{"compound": "WMg3N3", "space_group": "No. 63", "method": "r2SCAN", "RMS atomic displacement (Mg, a axis, 298 K) [angstrom]": 0.071, "u_rms(Mg) along b at 298 K [angstrom]": 0.067, "root mean square atomic displacement (Mg, ∥ c, 298 K) [angstrom]": 0.074, "RMS atomic displacement (W, a axis, 298 K) [angstrom]": 0.050, "u_rms(W) along b at 298 K [angstrom]": 0.060, "root mean square atomic displacement (W, ∥ c, 298 K) [angstrom]": 0.061}
{"compound": "plumbic oxide", "space_group": "No. 12", "system": "absolute temperature 600 K", "method": "r2SCAN", "50% thermal conductivity accumulation frequency at 100 nm grain size [cm-1]": 64, "90% thermal conductivity accumulation frequency at 100 nm grain size [cm-1]": 204}
{"compound": "Tl4O3", "space_group": "No. 11", "method": "r²SCAN + spin-orbit coupling", "remark": "The undoped crystal's own electrons and holes change the coefficient by 10 μV/K or more up to 10¹⁹ per cm³ at 900 K, and the second set's often at heavier doping and lower temperature too. Those values hang on the gap, and on giving electrons and holes the same relaxation time. r2SCAN usually makes a gap too narrow. HSE06 gives these bands a gap of 1.19 eV", "intrinsic carrier density at 600 K [cm⁻³]": 1e+16, "intrinsic carrier density at 900 K [cm⁻³]": 4.1e+17}
{"compound": "Hf(SO4)2", "space_group": "Pnma", "system": "at 300 K", "method": "r2SCAN", "frequency ω at which the normalized cumulative κ_L reaches 50% [cm-1]": 53, "frequency ω at which the normalized cumulative κ_L reaches 90% [cm-1]": 271}
{"compound": "CeCuH4", "space_group": "Ama2", "system": "at 300 K", "method": "r2SCAN", "third- to second-order force ratio F_3/F_2 in percent at classical thermal displacements": 26, "percentage share of four-phonon interactions in the scattering of heat-conducting phonons": 5, "wave-like tunneling share of κ_L in percent": 3}
{"compound": "CsCl-type HgCa", "space_group": "No. 221", "method": "PBEsol + spin-orbit coupling", "T_c using a Morel–Anderson pseudopotential μ* of 0.10 [K]": 0.32, "T_c using a Morel–Anderson pseudopotential μ* of 0.16 [K]": 0.00}
{"compound": "MgSrSi", "space_group": "No. 62", "system": "absolute temperature 600 K", "method": "r2SCAN", "median MFP of heat-carrying phonons [nm]": 22, "median v_g of heat-carrying phonons [km s⁻¹]": 3.1, "median τ of heat-carrying phonons [ps]": 6.3}
{"compound": "CrAl6Sr4O16", "space_group": "No. 119", "system": "holes", "method": "r²SCAN + spin-orbit coupling", "Seebeck coefficient S at T = 600 K and doping concentration 1e+18 cm⁻³ [uV/K]": 662, "Seebeck coefficient S at T = 600 K and doping concentration 1e+19 cm⁻³ [uV/K]": 464, "Seebeck coefficient S at T = 600 K and doping concentration 1e+20 cm⁻³ [uV/K]": 270, "Seebeck coefficient S at T = 600 K and doping concentration 1e+21 cm⁻³ [uV/K]": 93}
{"compound": "Ca4P2Te", "space_group": "I-42d", "system": "holes", "method": "HSE06 + spin-orbit coupling", "Seebeck coefficient S at T = 300 K and doping concentration 1e+18 cm⁻³ [uV/K]": 444, "Seebeck coefficient S at T = 300 K and doping concentration 1e+19 cm⁻³ [uV/K]": 251, "Seebeck coefficient S at T = 300 K and doping concentration 1e+20 cm⁻³ [uV/K]": 96, "Seebeck coefficient S at T = 300 K and doping concentration 1e+21 cm⁻³ [uV/K]": 36}
{"compound": "Al2La6SiS14", "space_group": "No. 143", "method": "r2SCAN", "k²_max (thickness-shear mode) [%]": 3.5, "maximum effective transverse piezoelectric coefficient e_31,f [C/m²]": 0.65, "largest energy harvesting figure of merit e_31,f²/ε [GPa]": 2.6}
{"compound": "GaZr3C", "space_group": "No. 63", "method": "r2SCAN", "ρ (I ∥ a) at 300 K [uOhm cm]": 22, "ρ (I ∥ b) at 300 K [uOhm cm]": 81, "resistivity parallel to c at 300 K [uOhm cm]": 69}
{"compound": "FeBi2O6", "space_group": "No. 150", "method": "r²SCAN+U", "remark": "has imaginary modes; without LO-TO splitting", "highest-frequency Γ mode without LO–TO splitting [cm-1]": 595}
{"compound": "CrMgN2", "space_group": "No. 194", "system": "absolute temperature 300 K", "method": "r2SCAN", "third- to second-order force ratio F_3/F_2 in percent at classical thermal displacements": 10, "percentage share of four-phonon interactions in the scattering of heat-conducting phonons": 2, "wave-like tunneling share of κ_L in percent": 0.00}
{"compound": "NbMnO3F", "space_group": "No. 11", "method": "r²SCAN+U and HSE06", "band center of the strongest IR absorption [cm-1]": 576, "intensity of the strongest IR band [km/mol]": 1718, "infrared intensity sum [km/mol]": 5763, "maximum polar LO phonon wavenumber [cm-1]": 997}
{"compound": "Sn3PtS8", "space_group": "No. 166", "system": "absolute temperature 600 K", "method": "r²SCAN+rVV10", "third- to second-order force ratio F_3/F_2 in percent at classical thermal displacements": 21, "percentage share of four-phonon interactions in the scattering of heat-conducting phonons": 9, "wave-like tunneling share of κ_L in percent": 4}
{"compound": "BaCa2MnSe4", "space_group": "Cmcm", "method": "r²SCAN+rVV10 and HSE06", "remark": "has imaginary modes", "high-frequency relative permittivity": 5.22, "refractive index n": 2.28, "double refraction": 0.025, "R (below E_g)": 0.153, "electronic polarisability [Å³ per formula unit]": 30.6, "maximum polar LO phonon wavenumber [cm-1]": 276}